compound  case  functional  remark  energy of the initial state relative to the neutral passivated site alone [eV]  energy of the transition state relative to the neutral passivated site alone [eV]  energy of the final state relative to the neutral passivated site alone [eV]
O dangling bond (backed by two Al) near the interface of amorphous Al$_2$O$_3$ on monolayer MoS$_2$  2.1 Å into the amorphous Al2O3 from interface 2, total charge 0, reaction: O-H → bare O + H on a nearby anion  RPBE  one path at one site in one model; not checked against measurements  0.04  1.43  0.89